Computed values

When an O atom (neighbours Ga at 1.83 Å (which has 4 O), Zn at 1.97 Å (3 O), In at 2.13 Å (4 O); 2.75 Å from the defect) at an O vacancy (charge 0; the missing O was bonded to 2 In and 1 Zn; nearest metals In at 1.7 Å, In at 1.9 Å, Zn at 2.0 Å, Zn at 2.9 Å and Ga at 3.6 Å) in amorphous multicomponent oxide with In, Ga and Zn cations in a mole ratio of 2:1:2 is calculated with r2SCAN (remark: not checked against measurements; a learned potential made the glass; with the core hole its sign may differ), the ΔEB(O 1s, initial state) with respect to the pristine-film O average is -0.17 eV and the initial-state chemical shift of the O 1s XPS binding energy from the same atom's defect-free value is 0.22 eV. When the reaction O-AlMe(OiPr)* + H2O → O-Al(OH)(OiPr)* + CH4 (co-reactant's ligand exchange; following O-H* + AlMe2(OiPr) → O-AlMe(OiPr)* + CH4; the grafted Al is bonded to two O of the surface) on hydroxylated monoclinic ZrO2(-111), with 4.5 bridging OH per nm² (1.33 nm² cell) is calculated with r2SCAN+rVV10 (remark: not checked against measurements; includes a rearrangement of the surface), the reactant Ead (negative for exothermic adsorption) is -1.26 eV. We ran rev-vdW-DF2 on the band of the antisymmetric C-H stretch of CH3 bonded to Si (6 modes per cell) at the reacting site after the step SiMe3(NMe2) → SiMe3* + NMe2* on GaAs(110), clean surface (slab model with a cell area of 1.4 nm²) (remark: not checked against measurements; the product may have lower forms) and found that its IR intensity per cell with the field normal to the surface is 12 km/mol. We ran HSE06 + a hydrogenic model with r2SCAN's band mass on Au on Pb's site in galena (PbS) (Fm-3m) (remark: spin-orbit coupling matters here, and is left out; less sure for a partly filled d or f shell; this method missed its lab check) and found that its (0/-1) level relative to the valence band maximum is 0.00 eV and its (0/-1) level's depth below the conduction band minimum is 0.80 eV. When Ir dissolved in niobium disilicide (NbSi2) (P6222, hexagonal) (element-rich limits at μi = μi(pure element) or where a vacancy formation energy reaches zero, other compounds neglected) is calculated with r2SCAN (remark: not checked against measurements), the activation energy for interstitial diffusion at equilibrium under Nb-rich conditions, referenced to the most stable site is 3.51 eV and the activation energy for interstitial diffusion at equilibrium under Si-rich conditions, referenced to the most stable site is 4.38 eV. When NH2 on an initially clean (110) surface of RuO2 (molecularly adsorbed at 0.85 per nm²) is calculated with r2SCAN+rVV10 (remark: the slab's magnetism is unchecked; the slab's magnetism is probably much exaggerated), the q_ads (Bader, net) is -0.16 e, the work function change upon adsorption is -0.34 eV and the absolute Hirshfeld spin moment of the adsorbate is 0.04 μB. We ran r2SCAN on an O atom (bonded to 3 In; 3.99 Å from the defect) at interstitial H (charge +1; as a hydroxyl; nearest metals In at 2.5 Å, In at 2.6 Å, In at 2.6 Å, In at 2.8 Å and In at 3.1 Å) in amorphous multicomponent oxide with In, Ga and Zn cations in a mole ratio of 10:1:1 (remark: such values missed their lab check; a learned potential made the glass; includes a lasting rearrangement of the glass) and found that its C_Q(¹⁷O) is 3.15 MHz and its quadrupole asymmetry parameter η is 0.44. We ran PBEsol on r2SCAN geometries on Ni migration by the vacancy mechanism in NbN (P-6m2) (on Nb's site, paired with a vacancy of Nb) (remark: not checked against measurements; activation energies built on it missed their lab check) and found that its Em in the (001) plane is 2.75 eV, its upper bound on the migration barrier for three-dimensional diffusion is 3.56 eV and its maximum saddle-point energy of the dopant-moving jumps, with the lowest dopant–vacancy pair as zero is 1.49 eV. We ran r2SCAN+rVV10 on Mg2 cluster adsorbed on clean GaN(10-10) (most stable flat-lying geometry) and found that its minimum Mg–Mg distance within the cluster is 3.32 Å, its nearest-neighbour distance to surface N is 2.09 Å, its total Bader charge of the cluster is 3.13 e, its cluster net spin magnetic moment from Hirshfeld analysis is 0.0 μB and its binding energy of the cluster to the surface, relative to the free cluster in the same frozen geometry (positive if bound) is 3.59 eV. We ran LDA on antipolar o-Hf0.5Zr0.5O2 (Pbca) with uncompensated V_O on 3.12% of O sites (lattice-matched to the polar phase's (111) plane under +2% biaxial strain, own minimum-energy orientation, cation disorder from a single Hf16Zr16O62 SQS) (remark: not checked against measurements) and found that its pseudocubic lattice parameter, shortest axis is 5.026 Å, its bpc (apc ≤ bpc ≤ cpc) is 5.031 Å and its long-axis lattice parameter of the pseudocubic cell is 5.235 Å. We ran LAK on r2SCAN geometries on an In atom (bonded to 5 O; 2.69 Å from the defect) at an O vacancy holding one H (charge -1; as H on metal; the missing O was bonded to 3 In and 1 Zn; nearest metals In at 1.6 Å, In at 2.0 Å, Zn at 2.1 Å, In at 2.7 Å and In at 3.4 Å) in amorphous multicomponent oxide with In, Ga and Zn cations in a mole ratio of 5:1:3 (remark: such values missed their lab check, which had only other elements; a learned potential made the glass; it may ionize in a larger cell; metals trap two of the electrons, and in HSE06 such forms are almost never as stable as charge +1) and found that its ¹¹⁵In NMR quadrupolar coupling parameter C_Q is -179 MHz. When interstitial O near the interface of SiO2 on Si(001) (0.4 Å into the Si from interface 1, bonded to 2 Si at charge +2, bonded to 2 Si at charge -2, Fermi level at the VBM of Si, against O2 molecules) is calculated with HSE06 (remark: one site in one model; the defect moves or rebonds away from this site; not checked against measurements), the defect formation energy in charge state 0 is -3.71 eV. When a single Mg atom adsorbed on the pristine β-Mo2N(001) surface (no reaction with the surface) is calculated with RPBE (remark: the same calculation in r2SCAN+rVV10 missed its lab check), the binding energy relative to the free atom (positive = bound) is 1.15 eV. We ran PBE0-D3(BJ)/SMD//B3LYP-D4 on the HF2⁻-induced splitting of the Si–Si linkage in SiHF2-SiH3 (a molecular model of silicon) in water with NH4⁺ present (1 M pre-complexed etchant, +3 explicit H2O, associative route) (remark: this method missed its lab check) and found that its largest free energy barrier at 25 °C measured from the reactants or any preceding minimum is 68.6 kJ/mol and its log10 of the Eyring rate constant per bond (s⁻¹) at 25 °C and 1 M preassociated etchant is 0.8. When Cr at the Cu(111)/TiN(111) coincidence interface with N-terminated TiN (optimal segregation site, A = 0.66 nm² per solute, coincidence lattice of 4:3 surface meshes, azimuthal rotation 30°, TiN strained by -2.4% and -2.4%) is calculated with r2SCAN (remark: an idealized interface, with no sites tried inside the TiN; the two sides sheared, so it depends on the coverage), the nearest N neighbor distance of the Cr solute is 1.96 Å, the nearest Cu neighbor distance of the Cr solute is 2.51 Å, the Cr solute charge from Bader analysis is 1.20 e, the local magnetic moment of the Cr solute from Hirshfeld analysis is 2.64 μB and the Voronoi polyhedral volume of the Cr solute atom is 10.7 Å3. We ran r2SCAN+rVV10 on the reaction O-SbCl2* + Te(SiMe3)2 → O-SbCl(Te(SiMe3))* + SiMe3Cl (ligand swap with a co-reactant; following O-H* + SbCl3 → O-SbCl2* + HCl; the grafted Sb is bonded to one O of the surface) on silanol-terminated SiO2(101) in the α-cristobalite structure, αOH = 4.9 OH/nm² (single silanols only) (1.63 nm² simulation cell) and found that its TS distance between the Sb and Te atoms that become bonded is 2.79 Å, its TS distance between the Si and Cl atoms that become bonded is 2.50 Å, its TS bond length of the Te–Si bond that is cleaved is 3.20 Å, its TS bond length of the Sb–Cl bond that is cleaved is 2.84 Å and its νi(TS), lower bound is 122 cm⁻¹. We ran LDA on Ba/Ta co-doped orthorhombic Pbcn HfO2 with 6.25% Ba and 12.5% Ta on the cation sites (stress-free, Hf26Ta4Ba2O64 SQS supercell, one configuration) (remark: not checked against measurements) and found that its pseudocubic lattice parameter, shortest axis is 4.910 Å, its bpc (apc ≤ bpc ≤ cpc) is 5.170 Å and its long-axis lattice parameter of the pseudocubic cell is 5.586 Å. We ran HSE06 on H-decorated P_Si near the (001) Si–Si4O5N2 interface (at a depth of 3.5 Å in the Si from interface 1) (remark: one site in one model; its depth differs with its charge; not checked against measurements) and found that its passivation reaction energy referenced to molecular H2 (EF at Si mid-gap, negative = exothermic) is 0.70 eV. We ran PBEsol on r2SCAN geometries on the Ge_Al defect in Al3Ru2 (I4/mmm, tetragonal) (most favorable crystallographically distinct site) (remark: not checked against measurements) and found that its Ge impurity formation energy, referenced to bulk Ge and bulk Al is 0.33 eV. We ran HSE06 on r2SCAN+rVV10 geometries on Pca21 ZrO2 with Se replacing 6.25% of the anions (uniform P → −P switching, O through the cation planes via Pbcm, unstressed Zr32O60Se4 cell) and found that its computed energy gap (at the transition state) is 3.1 eV. We ran r2SCAN on a Zn atom (bonded to 4 O; 2.88 Å from the defect) at an O vacancy holding one H (charge +1; as H on metal; the missing O was bonded to 1 Ga and 2 Zn; nearest metals Ga at 1.7 Å, Zn at 2.0 Å, Zn at 2.2 Å, Zn at 2.9 Å and Zn at 3.8 Å) in a-Ga-Zn-O (cation ratio Ga:Zn = 1:1) (remark: not checked against measurements; a learned potential made the glass; without the cell's charged background, about 0.2 eV higher per unit of positive charge; with the core hole its sign may differ) and found that its ΔEB(Zn 1s, initial state) with respect to the pristine-film Zn average is 0.30 eV and its initial-state chemical shift of the Zn 1s XPS binding energy from the same atom's defect-free value is 0.19 eV. We ran r2SCAN+rVV10 on the ligand transfer O* + MoF6 → O-MoF5* + F*, which hands F to a top Sn atom (originally bonded to 5 O) on clean SnO2(110) (rutile) (in-plane supercell area: 1.29 nm2) (remark: sensitive to the slab's thickness; the saddle may be that of another motion) and found that its fluorine-tin distance in the transition-state geometry, for the bond that forms is 1.95 Å, its molybdenum-oxygen distance in the transition-state geometry, for the bond that forms is 1.92 Å, its Mo-F separation at the saddle point (bond broken in the reaction) is 2.73 Å and its ω_imag at the TS, lower bound on its absolute value is 46 cm⁻¹. When Ag interstitial migration in tantalum nitride (TaN) (P-62m, hexagonal) is calculated with RPBE on r2SCAN geometries (remark: not checked against measurements; may not be converged with the cell's size), the formation energy of the highest transition state for Ag migration, referenced to bulk Ag is 12.45 eV. We ran r2SCAN+rVV10 on the reaction Ge-O + HBr → Ge-Br + H-O of one molecule with one Ge-O bond in GeO2 with an amorphous structure (Ge–O site (1.74 Å, chosen for a low product energy), product: attacked Ge bonded to 4 O, leaving O to 2 Ge, angle 136° relative to the bond) (remark: a learned potential made the glass; the attacked bond doesn't fully break) and found that its Ge(attacked)–O(leaving) distance is 2.07 Å, its interatomic distance from the attacked Ge center to the Br of the reacting molecule is 2.30 Å, its separation of the migrating hydrogen from the molecule-derived bromine is 3.73 Å and its distance d(O–H) between the leaving and transferred atoms is 0.99 Å. We ran PBE0-D3(BJ)//ωB97X-D3(BJ) on the gas-phase dissociative electron attachment e⁻ + SbMe2(OSiMe3) → SbMe(OSiMe3) + CH3⁻ (remark: not checked against measurements) and found that its 0 K thermochemical threshold energy is 2.56 eV. We ran r2SCAN on r2SCAN+rVV10 geometries on the adsorbed product of the step WF5* → WF4* + F* (earlier: WF6 dissociates at its bond to F) on bare (0001) face of beta-Si3N4 (adsorbed at a surface density of 0.67 × 10¹⁴ per cm²) (remark: the surface is metastable, as it has a lower form; the product may have lower forms) and found that its adsorbate-induced vacuum level shift relative to the adsorbate-free surface is 0.72 eV. We ran r2SCAN+rVV10 on Pca2₁ HfO2 with 6.25% Ca on cation sites, compensated by vacancies on 3.12% of O sites ((001) thin film, in-plane biaxial strain -2%, one Hf30Ca2O62 quasirandom supercell, homogeneous ferroelectric switching along the Pbcm path in which O²⁻ penetrates the cation planes) (remark: this method missed its lab check; real films switch at far lower fields) and found that its intrinsic switching field from the maximum slope of the energy path, forward is 21.3 MV/cm and its intrinsic switching field from the maximum slope of the energy path, backward is 21.4 MV/cm. We ran r2SCAN+rVV10 on a Si atom (bonded to C and 3 Cl, and to N of the surface) of intact adsorbed SiMeCl3 on clean (100)-oriented TiN surface (adsorbed at a surface density of 0.86 × 10¹⁴ per cm²) (remark: at best metastable, as a reacted form is lower) and found that its bond distance R(Si–C) is 1.88 Å, its shortest Si–Cl bond is 2.17 Å, its largest bonded Si–Cl distance is 2.35 Å, its length of the Si-N bond to the substrate is 1.72 Å and its height relative to the topmost heavy atom of the surface before adsorption is 2.0 Å. When WCl6* → WCl5* + Cl* on the Si-terminated tetragonal WSi2(112) surface with 4.8 CH3/nm² preadsorbed (periodic surface cell of 1.24 square nanometres) is calculated with harmonic transition-state theory on rev-vdW-DF2 (remark: this method missed its lab check on clean surfaces' barriers; an adsorbed state may be short-lived; the barrier may be too high, as the path starts above the reactants' lowest state; the layer rearranges into a higher form than its reference, and a lower one may exist), the log10(k_rev/s⁻¹) at 300 °C, per site at unit coverages is 8.6. We ran HSE06 on a Ge vacancy defect near the (001) Ge/HfO2 interface (0.5 Å into the Ge from interface 1, the upper (001) face of Ge against HfO2, at a site bonded to 2 Ge + 2 O) (remark: one site in one model; one charge is only metastable; includes a wider rearrangement of the stack; not converged with the cell's size; this method missed its lab check) and found that its defect level (-3/-4) above EV of germanium is 1.03 eV, its CTL (-3/-4) depth below the Ge CBM is -0.36 eV, its -3/-4 trap level above the valence band edge of amorphous HfO2 is 2.91 eV and its energy from the -3/-4 transition level up to the amorphous HfO2 CBM is 2.64 eV. When a C atom (bonded to H, N and C; one of 2 alike) of intact adsorbed pyridine on hexagonal La2O3 with a bare (0001) surface (adsorbed at a surface density of 0.83 × 10¹⁴ per cm²) is calculated with HSE06 ΔSCF on r2SCAN+rVV10 geometries (remark: its lab check passed, but had no case like this; a little less sure, as it converged slowly), the binding energy Eb of the carbon 1s level with respect to the vacuum level of the surface without adsorbates (calibrated to one measured line) is 291.18 eV. When a Sb adatom on Rh(111) is calculated with PBEsol (remark: the same calculation in r2SCAN+rVV10 missed its lab check on barriers), the lowest hopping diffusion barrier is 0.214 eV.